Computed values

## SrCu3O4 in Cmmm, uniaxial [010] strain of -1.5%
PBEsol+SOC results
D(E) averaged from about 0.2 eV below to about 0.2 eV above EF: 0.328 states/eV per atom
maximum site-projected spin moment: 0.182 μB
largest single-atom μ_orb (magnitude): 0.009 μB